DFT results

compound & symmetry & functional & assured density-of-states mass of the electrons in HSE06 [mₑ] & least vertical distance from the electrons' band to the next, near its edge, in HSE06, up to 5 eV [eV] \\
\hline
CaHgO2 & R-3m & HSE06 & 2.46 & 2.60 \\